{"compound": "Ti2CuNiAl10", "space_group": "Pm", "method": "r2SCAN", "remark": "doubtful: it includes the strain energy of another functional's geometry", "alloy formation enthalpy from the R3m parent compounds TiCuAl₅ and TiNiAl₅ [meV per atom]": 2.093}